Simulation summary

ωB97X-D3(BJ) predicts that the transition state of the gas-phase abstraction Rh(Me-amd)(CO)2 + CH3 → Rh(CH3NC(CH2)NCH3)(CO)2 + CH4 (doublet path; Me-amd: N,N'-dimethylacetamidinate) has a magnitude of the imaginary vibrational frequency of 1724 1/cm, a total Hirshfeld charge of the reactant 1 fragment of -0.03 e and a net spin population on the first reactant fragment of 0.47.